First-principles data

When the Br_Se defect in cristobalite-like GeSe₂ in I4̄2d is calculated with HSE06 hybrid DFT (remark: a further charge may be stable; this method missed its lab check), the highest stable charge is 1 e and the lowest stable charge is -1 e.
When a C atom (in CH3; bonded to 3 H, and to Al of the surface) of reacted GaMe3 (split into C2H6Ga (on F) and CH3 (on Al)) on a-Al₂O₃ (7.2 F/nm²) (adsorbed at an areal density of 0.90/nm²) is calculated with r²SCAN on r²SCAN+rVV10 geometries (remark: one small patch, and a learned potential made the glass; the surface is metastable, as it has a lower form; other products may be lower), the Bader charge of C (ground state) is -0.67 e, the Bader charge of C (with the core hole, counting its charge) is -1.34 e and the adsorbate's gain of Bader electrons with the core hole (which overstates the charge transfer) is 0.16.